With G0W0 from r2SCAN, we obtain for rutile TiO2 (P42/mnm) a least direct gap by G0W0 from r2SCAN of 3.38 eV and an excess of the least direct gap over the band gap by G0W0 from r2SCAN of 0.00 eV. Experimentally, it has a smallest direct gap of 3.2 eV (rutile).
Calculations on CeBiO3(IO3) (Pca21) with r2SCAN+D4 yield a volume of 14 Å³ per atom.
Calculations on SbPO4 (P21/m) with r2SCAN+rVV10 with independent particles and HSE06's gap, where absorption reaches 1 per μm (remark: by direct transitions alone, 0.36 eV above the indirect gap) yield a photon energy at which absorption reaches 1 per μm of 5.83 eV.
Calculations on Nb5Zr3Se (Cmcm) with r2SCAN yield a volume of 19 Å³ per atom.
Calculations on Ba3BiBr3 (Pm-3m) with r2SCAN+rVV10 yield a calculated band gap of 1.1 eV.
Calculations on Ga2ZnIr3 (P4/mmm) with r2SCAN yield a volume of 14 Å³ per atom.
Calculations on TiCuNaS3 (Pnma) with DD-r2SCANH with spin-orbit coupling yield an excess of the least direct gap over the band gap by DD-r2SCANH of 0.01 eV.
With r2SCAN+rVV10, we obtain for Be2MgCl6 (C2) a volume of 22 Å³ per atom.
Calculations on Rh2SrSb2 (I4/mmm) with r2SCAN (remark: the magnetic order is undecided) yield a net moment of 0.2 μB per atom.
With r2SCAN+rVV10, we obtain for In3SCl (R3c) a volume of 30 Å³ per atom.
Calculations on RhAsS (P213) with GW (G0W0 from r2SCAN) yield a calculated band gap of 1.9 eV. Experiment gives RhAsS (phase not stated) a band gap of 1.2 eV.
With r2SCAN, we obtain for IrTeI (C2/m) a mean electron mass of 0.41 electron masses.